Calculated properties

| crystal | case | functional | remark | result |
|---|---|---|---|---|
| an isolated pair of neutral Be and I atoms | lowest electronic state found, head-on collision, by centre-of-mass energy | scalar-relativistic Hartree-Fock | not checked against measurements | closest-approach distance at 1000 eV 0.3789 Å; closest-approach distance at 3000 eV 0.2354 Å |
| an isolated pair of neutral V and Pt atoms | lowest electronic state found, head-on collision, by centre-of-mass energy | scalar-relativistic PBE0 | not checked against measurements | closest-approach distance at 300 eV 0.855 Å; closest-approach distance at 1000 eV 0.640 Å; closest-approach distance at 3000 eV 0.4588 Å |
| S–Ir pair (neutral atoms, isolated) | lowest-energy state found, zero impact parameter, as a function of c.m. collision energy | scalar-relativistic LDA | not checked against measurements | closest-approach distance at 300 eV 0.820 Å; closest-approach distance at 1000 eV 0.588 Å; closest-approach distance at 3000 eV 0.4153 Å |
| an isolated pair of neutral Si and Mo atoms | lowest electronic state found, head-on collision, by centre-of-mass energy | scalar-relativistic LDA | not checked against measurements | closest-approach distance at 1 eV 1.678 Å; closest-approach distance at 3 eV 1.612 Å; closest-approach distance at 10 eV 1.460 Å; closest-approach distance at 30 eV 1.258 Å; closest-approach distance at 100 eV 1.002 Å; closest-approach distance at 300 eV 0.756 Å |
| Mg–Pt pair (neutral atoms, isolated) | lowest-energy state found, zero impact parameter, as a function of c.m. collision energy | scalar-relativistic MP2 | not checked against measurements | closest-approach distance at 300 eV 0.784 Å |
| H–Ba pair (neutral atoms, isolated) | lowest-energy state found, zero impact parameter, as a function of c.m. collision energy | scalar-relativistic Hartree-Fock | not checked against measurements | closest-approach distance at 1000 eV 0.2161 Å; closest-approach distance at 3000 eV 0.1151 Å |
| H–Pt pair (neutral atoms, isolated) | lowest-energy state found, zero impact parameter, as a function of c.m. collision energy | scalar-relativistic LDA | not checked against measurements; lacks spin-orbit coupling, which matters here | closest-approach distance at 1 eV 1.060 Å; closest-approach distance at 3 eV 1.010 Å; closest-approach distance at 10 eV 0.896 Å; closest-approach distance at 30 eV 0.739 Å; closest-approach distance at 100 eV 0.542 Å |
| Se–Sb pair (neutral atoms, isolated) | lowest-energy state found, zero impact parameter, as a function of c.m. collision energy | scalar-relativistic ωB97M-V | not checked against measurements | closest-approach distance at 1 eV 1.877 Å; closest-approach distance at 3 eV 1.808 Å; closest-approach distance at 10 eV 1.655 Å; closest-approach distance at 30 eV 1.443 Å; closest-approach distance at 100 eV 1.160 Å; closest-approach distance at 300 eV 0.913 Å |